First-principles data

Ni5Ba6O15 (R32, no. 155) by r2SCAN → formation energy from the elements -2.0 eV/atom
ZrRu5VN7 (R3m, no. 160) by r2SCAN → crystallographic density Dx 8.616 g cm⁻³, mean distance to the closest neighbouring atom 2.038 Å, lattice parameter along the a axis 3.147 Å, ⟨d⟩ from the Ru site to its 6 NNs 2.194 Å
Zn3Rh4As (I4/mmm, no. 139) by r2SCAN → formation energy from the elements -0.5 eV/atom
AuNi3C (Pm-3m, no. 221) by r2SCAN+rVV10 → net magnetic moment μ 0.2 μ_B/atom